Computed values

* TaN in Fm-3m, randomly placed H atoms on N sites, 5.8 per 100 lattice sites, or 12% of the N sites: r²SCAN on PBEsol geometries (remark: the perfect host distorts too) approx. Ta share of PDOS(EF) 88 %, approx. N share of PDOS(EF) 12 %, approx. H share of PDOS(EF) 0.0 %
* cubic AlRh in #221, random substitution of rhodium by chlorine, 2.8 per 100 lattice sites, or 6% of the Rh sites: r²SCAN on PBEsol geometries (remark: many defects may have changed form on relaxing) approx. Rh share of PDOS(EF) 93 %, approx. Al share of PDOS(EF) 5 %, approx. Cl share of PDOS(EF) 2 %
* RhSi in Pnma, randomly placed Si vacancies, 6.0 per 100 lattice sites, or 12% of the Si sites: r²SCAN on PBEsol geometries (remark: a cell changed shape, which a film might not allow) approx. Si share of PDOS(EF) 12 %, approx. Rh share of PDOS(EF) 88 %
* tetragonal Ta2Si in #140, random distribution of silicon vacancies, 6.2 per 100 lattice sites, or 19% of the Si sites: r²SCAN on PBEsol geometries approx. Ta share of PDOS(EF) 100 %, approx. Si share of PDOS(EF) 0.0 %
* amorphous W36Si54N10, melt-quenched: r²SCAN on PBEsol geometries (remark: a learned potential made the glass) estimated proportion of the projected density of states (PDOS) at EF due to W 84 %, estimated proportion of the projected density of states (PDOS) at EF due to Si 14 %, estimated proportion of the projected density of states (PDOS) at EF due to N 3 %
* cubic Al in #225, random distribution of interstitial boron, 2.9 per 100 lattice sites: r²SCAN on PBEsol geometries approx. Al share of PDOS(EF) 95 %, approx. B share of PDOS(EF) 5 %
* TiSi2 in Cmcm, randomly placed interstitial O atoms, 6.1 per 100 lattice sites: r²SCAN on PBEsol geometries approx. Ti share of PDOS(EF) 80 %, approx. Si share of PDOS(EF) 18 %, approx. O share of PDOS(EF) 2 %
* CuAl in C2/m, antisite disorder, long-range order parameter 0.90, where 1 is ordered and 0 random: r²SCAN on PBEsol geometries approx. Al share of PDOS(EF) 26 %, approx. Cu share of PDOS(EF) 74 %
* non-crystalline Cu20Al80, melt-quenched: r²SCAN on PBEsol geometries (remark: a learned potential made the glass) estimated proportion of the projected density of states (PDOS) at EF due to Cu 40 %, estimated proportion of the projected density of states (PDOS) at EF due to Al 60 %
* TiAl in P4/mmm, randomly placed Ti atoms on Al sites, 11.8 per 100 lattice sites, or 24% of the Al sites: r²SCAN on PBEsol geometries approx. Ti share of PDOS(EF) 99 %, approx. Al share of PDOS(EF) 1 %
* cubic Mo3Si in #223, anti-site disordering, long-range order parameter 0.50, where 1 is ordered and 0 random: r²SCAN on PBEsol geometries approx. Si share of PDOS(EF) 3 %, approx. Mo share of PDOS(EF) 97 %
* orthorhombic NiSi in #62, random distribution of interstitial oxygen, 12.0 per 100 lattice sites: r²SCAN on PBEsol geometries (remark: a cell changed shape, which a film might not allow; not fully relaxed) approx. Ni share of PDOS(EF) 80 %, approx. Si share of PDOS(EF) 16 %, approx. O share of PDOS(EF) 4 %
* Al3Ti in I4/mmm, randomly placed Ti vacancies, D022 structure, 6.2 per 100 lattice sites, or 25% of the Ti sites: r²SCAN on PBEsol geometries approx. Ti share of PDOS(EF) 79 %, approx. Al share of PDOS(EF) 21 %
* HfN in Fm-3m, randomly placed S atoms on N sites, 2.9 per 100 lattice sites, or 6% of the N sites: r²SCAN on PBEsol geometries approx. Hf share of PDOS(EF) 83 %, approx. N share of PDOS(EF) 16 %, approx. S share of PDOS(EF) 1 %
* hexagonal NbSi2 in #180, random substitution of niobium by silicon, 3.2 per 100 lattice sites, or 10% of the Nb sites: r²SCAN on PBEsol geometries (remark: many defects may have changed form on relaxing) approx. Nb share of PDOS(EF) 80 %, approx. Si share of PDOS(EF) 20 %
* trigonal Ta2N in #164, random substitution of nitrogen by carbon, 3.0 per 100 lattice sites, or 9% of the N sites: r²SCAN on PBEsol geometries approx. Ta share of PDOS(EF) 95 %, approx. N share of PDOS(EF) 5 %, approx. C share of PDOS(EF) 0.0 %
* cubic AlNi in #221, random distribution of nickel vacancies, 2.8 per 100 lattice sites, or 6% of the Ni sites: r²SCAN on PBEsol geometries approx. Ni share of PDOS(EF) 91 %, approx. Al share of PDOS(EF) 9 %
* cubic TiC in #225, random distribution of carbon vacancies, 5.8 per 100 lattice sites, or 12% of the C sites: r²SCAN on PBEsol geometries approx. Ti share of PDOS(EF) 88 %, approx. C share of PDOS(EF) 12 %
* ZrAl in Cmcm, randomly placed Al atoms on Zr sites, 6.2 per 100 lattice sites, or 12% of the Zr sites: r²SCAN on PBEsol geometries approx. Zr share of PDOS(EF) 90 %, approx. Al share of PDOS(EF) 10 %
* CuAl2 in I4/mcm, randomly placed Al vacancies, 11.9 per 100 lattice sites, or 18% of the Al sites: r²SCAN on PBEsol geometries (remark: the lattice partly rebuilt itself on relaxing; a cell changed shape, which a film might not allow) approx. Cu share of PDOS(EF) 61 %, approx. Al share of PDOS(EF) 39 %
* non-crystalline Ir65O35, melt-quenched: r²SCAN on PBEsol geometries (remark: its elements have begun to separate, so it may depend on the cell's size; a learned potential made the glass) estimated proportion of the projected density of states (PDOS) at EF due to Ir 88 %, estimated proportion of the projected density of states (PDOS) at EF due to O 12 %
* NiSi2 in Fm-3m, randomly placed Si vacancies, 2.9 per 100 lattice sites, or 4% of the Si sites: r²SCAN on PBEsol geometries approx. Ni share of PDOS(EF) 68 %, approx. Si share of PDOS(EF) 32 %
* hexagonal TaSi2 in #180, random distribution of tantalum vacancies, 5.8 per 100 lattice sites, or 17% of the Ta sites: r²SCAN on PBEsol geometries approx. Ta share of PDOS(EF) 75 %, approx. Si share of PDOS(EF) 25 %
* cubic TaC in #225, random substitution of carbon by hydrogen, 12.0 per 100 lattice sites, or 24% of the C sites: r²SCAN on PBEsol geometries approx. Ta share of PDOS(EF) 89 %, approx. C share of PDOS(EF) 11 %, approx. H share of PDOS(EF) 0.0 %
* orthorhombic ReAl6 in #63, random substitution of rhenium by aluminum, 6.1 per 100 lattice sites, or 43% of the Re sites: r²SCAN on PBEsol geometries (remark: the perfect host distorts too) approx. Al share of PDOS(EF) 60 %, approx. Re share of PDOS(EF) 40 %
* Al3Nb in I4/mmm, randomly placed Al vacancies, D022 structure, 3.1 per 100 lattice sites, or 4% of the Al sites: r²SCAN on PBEsol geometries approx. Al share of PDOS(EF) 5 %, approx. Nb share of PDOS(EF) 95 %
* cubic ZrN in #225, random substitution of nitrogen by chlorine, 2.9 per 100 lattice sites, or 6% of the N sites: r²SCAN on PBEsol geometries approx. Zr share of PDOS(EF) 83 %, approx. N share of PDOS(EF) 16 %, approx. Cl share of PDOS(EF) 1 %
* cubic ScAl2 in #227, random substitution of scandium by aluminum, 5.9 per 100 lattice sites, or 18% of the Sc sites: r²SCAN on PBEsol geometries approx. Sc share of PDOS(EF) 78 %, approx. Al share of PDOS(EF) 22 %
* tetragonal MoSi2 in #139, random distribution of silicon vacancies, 3.2 per 100 lattice sites, or 5% of the Si sites: r²SCAN on PBEsol geometries approx. Mo share of PDOS(EF) 94 %, approx. Si share of PDOS(EF) 6 %